Task: estimate the r2SCANh result for rock-salt EuS in Fm-3m, no. 225.
Answer: bulk modulus B 52 GPa
Measurements on it find a bulk modulus of 61 GPa (cubic).